First-principles data

Formula  Space group  System  Method  Remark  Result
the gas-phase reaction AsH2(iPr) → AsH3 + propene  -  -  CCSD(T)//PBE0-D3(BJ)  not checked against measurements  reaction enthalpy at 298 K 88.0 kJ/mol
tantalum phosphide  I41md, tetragonal  free-standing 0.77 nm diameter [110] nanowire, longitudinal transport at 300 K, one 14-atom Ta7P7 unit per period  DFT (r2SCAN)  not checked against measurements; partly reconstructed from the ideal cut  conductance in the ballistic limit (Fermi energy shifted by -0.2 eV) 2.40 G₀; conductance in the ballistic limit (Fermi energy shifted by -0.1 eV) 2.95 G₀; conductance in the ballistic limit (Fermi energy shifted by +0.1 eV) 2.01 G₀; conductance in the ballistic limit (Fermi energy shifted by +0.2 eV) 2.18 G₀
α-cristobalite SiO2(101) surface with 4.9 single silanol groups per nm²  -  N atom (in C4H12N2Si; bonded to 2 C and Si) of the adsorbed product of the step O-SiH(NMe2)2* + H → O-Si(NMe2)2* + H2 (earlier: SiH(NMe2)3 binds at O-H and loses NMe2 as HNMe2), adsorption density 0.61 nm⁻²  r²SCAN+rVV10  the product may have lower forms  length of the N–C bond 1.45 Å; length of the N–Si bond 1.71 Å; height relative to the topmost heavy atom of the surface before adsorption 2.1 Å
gas-phase ion-pair formation e⁻ + InMe(nPr) → In(nPr)⁺ + CH3⁻ + e⁻  -  -  ωB97M-V//ωB97X-D3(BJ)  not checked against measurements  thermochemical threshold Eth(0 K) 8.02 eV
Mn(C6H5O7)(H2O)4⁻ (aq)  -  octahedral, sextet, ligand bound by 2 carboxyl O, protonated at alcohol O; ligand, in any protonation state: citrate  B3LYP-D4/C-PCM with 12 explicit outer waters  -  mean manganese–carboxyl oxygen bond length 2.228 Å; mean Mn–O(H2O) bond length 2.224 Å; hydrogen-bond number NHB (donor: solute, acceptor: outer waters) 6; number of hydrogen bonds accepted from outer-sphere water molecules 10
non-crystalline Al2O3 with 7.2 surface OH groups per square nanometer  -  HfI4 adsorbed, surface cell area 1.11 nm², p = 10 Pa  transition-state theory on HSE06-D3(BJ)//r²SCAN+rVV10  not checked against measurements; includes a surface proton's move; one patch of a glass that a learned potential made; the slab has a lower form  log10(equilibrium coverage) of the molecularly adsorbed species at 250 °C, as a fraction of sites and with reactions neglected 0.0
Al–Sb bond cleavage in Al(OH)2(H2O)-SbH2 (a cluster model of AlSb) by H3PO4 in aqueous solution  -  3 additional explicit H₂O, etchant at 1 mol L⁻¹, path starting with binding of the new group at the metal center  ωB97M-V/SMD//B3LYP-D4  this method missed its lab check; includes the metal's uptake of water; the metal may hold too few waters  relative Gibbs energy of the pre-reactive complex (25 °C, separated reactants as zero) -15.1 kJ/mol; ΔG‡(TS1) vs. separated reactants (Al–O formation, 25 °C) 19.2 kJ/mol; Gibbs free energy of the first intermediate (bond intact, new non-water ligand on the metal) relative to the separated reactants at 25 °C -40.1 kJ/mol; Gibbs energy of the Al–Sb cleavage transition state (TS2) at 25 °C measured from the reactants at infinite separation -5.2 kJ/mol; Gibbs energy of the second intermediate relative to the separated reactants (with the bond broken and a new group other than water on the metal, 25 °C) -19.7 kJ/mol; ΔG‡ for H transfer via TS3 measured from the separated reactants at 25 °C -15.0 kJ/mol
InGaZnO4 quenched into the amorphous state at 3 K ps⁻¹  -  In atom (bonded to 6 O; 3.48 Å from the defect) at an O vacancy holding one H (charge -1; as H on metal; the missing O was bonded to 2 In and 1 Zn; nearest metals In at 1.8 Å, In at 1.8 Å, Zn at 2.0 Å, Ga at 3.0 Å and Ga at 3.4 Å)  HSE06 on r²SCAN geometries  such values missed their lab check, which had only other elements; a learned potential made the glass; metals trap two of the electrons, and in HSE06 such forms are almost never as stable as charge +1  quadrupole coupling constant C_Q of ¹¹⁵In -150 MHz
[Au(NH2OH)(H2O)]⁺(aq)  -  linear, singlet, ligand bound by 1 amine N, protonated at O on N; ligand, in any protonation state: hydroxylamine  ωB97M-V/SMD//B3LYP-D4 with 12 explicit outer waters  -  sum of IAO charges on the outer-shell water molecules 0.34 e
ruthenium  P63/mmc, hexagonal  cleavage through a sheet of interstitial N in the (0001) plane, N areal density 3.95 nm⁻², i.e. 1 per 4 in-plane primitive cells, uncharged cell, interlayer spacing 2.13 Å at the cut  DFT (r2SCAN)  not checked against measurements  relaxed ΔW_sep per N atom (bulk-to-surface E_seg, negative if embrittling) -2.97 eV; relative change in relaxed cleavage energy compared with the pristine crystal -32.7 %; energy per unit cross-sectional area to cleave into two relaxed surfaces 3.86 J/m^2
the gas-phase dissociative electron attachment e⁻ + InMeF2 → InMeF⁻ + F  -  -  B2GP-PLYP-D3(BJ)//ωB97X-D3(BJ)  not checked against measurements  thermochemical threshold Eth(0 K) 2.82 eV
thermal ALD of RhSi on Si-terminated MnP-type RhSi(011) (axes b < a < c) from [RhCl(PF3)2]2, then SiCl4, then H2  -  doses: 10 Pa for 2 s then 100 Pa for 10 s then 100 Pa for 10 s, with 5 s purges  a mean-field microkinetic model on optB88-vdW//rev-vdW-DF2 (worse than guessing on published processes)  this model missed its lab check; growth from the precursor alone may be false; saturation is unsure, as dense layers rebuild the surface; self-limited growth, off the film's composition, with solid Rh2P favoured; not yet steady  net areal density of Rh atoms added per cycle at 200 °C 0.22 atoms/nm²; net areal density of Si atoms added per cycle at 200 °C 0.00 atoms/nm²
pair of neutral V and Ge atoms in vacuum  -  lowest-lying state found, taken as positive with the positive pole at Ge  scalar-relativistic r²SCAN  -  dipole moment μ at an interatomic distance of 0.25 Å -0.61 D; dipole moment μ at an interatomic distance of 0.3 Å -0.79 D; dipole moment μ at an interatomic distance of 0.35 Å -1.82 D; dipole moment μ at an interatomic distance of 0.4 Å -2.72 D; dipole moment μ at an interatomic distance of 0.45 Å -3.97 D; dipole moment μ at an interatomic distance of 0.5 Å -3.09 D
cross-layer O_SeV_Se complex in suspended monolayer 2H-WSe2  -  -  dielectric-dependent range-separated hybrid r²SCAN  such values missed their lab check  E(+1/0) - E_VBM -0.11 eV; E_CBM - E(+1/0) 2.69 eV; ε(+1/0) − E_vac -5.88 eV; E(0/-1) - E_VBM 1.97 eV; E_CBM - E(0/-1) 0.60 eV; ε(0/-1) − E_vac -3.79 eV
monoclinic HfO2  P21/c  P on Hf's site  r²SCAN with HSE06 band edges  the host's gap may be too narrow; this method missed its lab check  E(+1/-1) - E_VBM 3.04 eV; E_CBM - E(+1/-1) 2.64 eV
gas-phase reaction Ge(iPr)Cl3 → GeCl3 + iPr  -  -  a collision-limit estimate on r²SCAN-D4//PBE0-D3(BJ)  not checked against measurements  log10 of the upper-bound first-order rate constant (s⁻¹) in the high-pressure limit at 200 °C -10.4; log10 of the upper-bound first-order rate constant (s⁻¹) in the high-pressure limit at 300 °C -5.1; log10 of the upper-bound first-order rate constant (s⁻¹) in the high-pressure limit at 400 °C -1.3
reaction CHCHCHCHC* + O* → CHCCHCHC* + OH* on the W(110) surface  -  -  optB88-vdW//rev-vdW-DF2  not checked against measurements  ΔE of reaction with adsorbates at infinite separation 0.50 eV
zinc blende Al0.75Sc0.25N with La on 8.33% of the cation sites  -  stress-free, one quasi-random Al32Sc12La4N48 cell  HSE06 on r²SCAN+rVV10 geometries  not checked against measurements  VBM relative to wurtzite, aligned at the anions -0.12 eV; E_CBM − E_CBM(wurtzite), aligned at the anions -0.30 eV
2H-tungsten disulfide  -  substitutional iodine impurity at the sulfur site (I(S))  hybrid DFT (HSE06)  -  minimum I–W interatomic distance in charge state 0 2.74 Å; off-center displacement of I (charge state 0) 0.42 Å; minimum I–W interatomic distance in charge state -1 2.83 Å; off-center displacement of I (charge state -1) 0.45 Å
gaseous CH3CF=CH2  -  name: 2-fluoropropene  ωB97M-V//ωB97X-D3(BJ)  -  positive-ion energy change on relaxing from the neutral's geometry -0.35 eV
the gas-phase dissociative ionization e⁻ + BMeCl2 → BMeCl⁺ + Cl + 2 e⁻  -  -  r²SCAN-D4//ωB97X-D3(BJ)  not checked against measurements  thermochemical threshold Eth(0 K) 11.87 eV
SiMe2(NMe2)2 adsorbed on Mo(110), with half a layer of O in threefold hollows (2×1)  -  molecular adsorption, coverage 0.89 nm⁻²  r²SCAN+rVV10  -  surface deformation energy 0.50 eV; adsorbate deformation energy 2.28 eV; interaction energy of the deformed adsorbate and surface -3.96 eV; adsorption energy contribution from nonlocal vdW correlation -1.04 eV
amorphous In-Zn-O with In:Zn = 1:3  -  Zn atom (bonded to 4 O; 3.22 Å from the defect) at an O vacancy (charge 0; the missing O was bonded to 1 In and 3 Zn; nearest metals Zn at 1.7 Å, In at 1.9 Å, Zn at 2.1 Å, Zn at 2.4 Å and Zn at 3.2 Å)  DFT (r2SCAN)  such values missed their lab check; a learned potential made the glass; it may ionize in a larger cell  zinc-67 quadrupolar coupling C_Q -20.9 MHz; quadrupole asymmetry parameter η 0.88
splitting of an adsorbed CO species into atomic C and atomic O, both adsorbed on Ir(211)  -  -  rev-vdW-DF2  this method missed its lab check  Ea from the adsorbed reactant 2.07 eV; apparent activation energy relative to the gas-phase reactant -0.38 eV
the reaction H2O* + I* → HI* + OH* on RhAl(110)  -  -  non-spin-polarized r²SCAN+rVV10//rev-vdW-DF2  the same calculation in rev-vdW-DF2 missed its lab check; these minima needn't be the lowest  Ea,fwd (from the adjacent pre-TS minimum) 1.356 eV; reverse activation energy relative to the adjacent product-side local minimum 0.018 eV
titanium nitride  Fm-3m, cubic  (553) face, unreconstructed stepped surface with N-terminated (111) terraces, edge termination ranked second in stability by PBEsol at midpoint chemical potentials, minimum coordination number 2 (on N), N-enriched by 0.33 atoms per period vs. bulk and terraces  r²SCAN+rVV10 on rescaled PBEsol geometries  not checked against measurements; a single point with large forces left, so relaxing it would change the energy; run without spin, though a magnetic state lies lower; may include a rearrangement that the flat terrace's cell can't make  surface formation energy (chemical potentials midway between the pure elements' limits) 4.49 J/m^2
amorphous phase of In-Ga-Zn-O with 3:1:1 cation stoichiometry  -  In atom (bonded to 6 O; 2.71 Å from the defect) at interstitial H (charge +1; as a hydroxyl; nearest metals In at 2.6 Å, In at 2.7 Å, In at 2.8 Å, Ga at 2.8 Å and In at 3.0 Å)  HSE06 on r²SCAN geometries  such values missed their lab check, which had only other elements; a learned potential made the glass  quadrupole coupling constant C_Q of ¹¹⁵In -90 MHz
B-niobium(V) oxide  -  substitutional chromium impurity at the niobium site (Cr(Nb))  r²SCAN with HSE06 band edges  this method missed its lab check  highest stable defect charge state 1 e; lowest stable defect charge state -2 e
otherwise H-terminated Si(001)-2×1  -  band of the antisymmetric deformation of GeH3 bonded to Ge (2 modes per cell) at the reacting site after the step GeH4(g) → GeH3* + H* (at the two atoms of one dimer (bare Si and bare Ge)), 2.4 nm² surface cell  r²SCAN+rVV10  the product may have lower forms  intensity-weighted band centre (harmonic) 877 cm^-1; harmonic wavenumber after deuteration (H → D) 624 cm^-1
Ti_Al in Al3Ti(110) (Al termination, depth 4.0 Å)  -  -  RPBE on rescaled rev-vdW-DF2 geometries  the same calculation in rev-vdW-DF2 missed its lab check on pure metals  E_f(Ti_Al) with respect to solid Ti and Al 0.30 eV
solution-phase reaction CH3C(O)OOH + GeH(OH)(GeH3)2 → CH3COOH + GeH(OH)(GeH3)(OGeH3) (solvent: water)  -  undissociated species, c = 1 mol/L, pure H2O as implicit solvent only  ωB97M-V/C-PCM//B3LYP-D4  checked against only a few measurements  change in Gibbs energy on reaction at 25 °C -363.6 kJ/mol
short-circuited capacitor of tetragonal P4mm BaTiO3(001) with Co-terminated CoAl(001) electrodes  -  16 cation planes thick, ending in TiO2 below and BaO above, CsCl-type CoAl strained to fit the film, abrupt single-domain model, polarized toward the top interface, at the interface that the polarization points away from  r²SCAN+rVV10  not checked against measurements  interfacial O–Co contact density (O in the film, Co in the electrode) 12.7 per nm²; shortest O(film)–Co(electrode) distance 1.87 Å; average contact length d_avg from oxygen in the film to cobalt in the electrode 1.87 Å; interfacial Ti–Co contact density (Ti in the film, Co in the electrode) 25.4 per nm²; shortest Ti(film)–Co(electrode) distance 2.78 Å; average contact length d_avg from titanium in the film to cobalt in the electrode 2.78 Å